Calculated properties

Crystal	System	Method	Remark	Result
P-4m2 InGaAs2(100) [zincblende (110)] on F-43m BeS(110)	-	r2SCAN+rVV10	-	interface separation energy 0.27 J/m²; closest atomic contact across the interface 2.42 Å; interface dipole (ID) -0.49 eV
PtZn/zinc oxide (10-10) Schottky contact	-	r2SCAN with HSE06 band edges	this method failed its lab check	n-type Schottky barrier 0.17 eV; p-type Schottky barrier 2.33 eV
Ge substituting for Si at the Mo(110)/4H-SiC(0001) interface	0.61×10¹⁴ per cm²	r²SCAN	an idealized interface; this method failed its lab check on Si and Ge	interface segregation energy relative to bulk 4H-SiC -0.40 eV; ΔΦ_Bn (doped − undoped) 0.02 eV
amorphous Zr0.6Sm0.4O1.8 on 4H-SiC	-	r²SCAN	a learned potential made the glass	dielectric film density 6.095 g cm⁻³; optical permittivity of the dielectric 4.276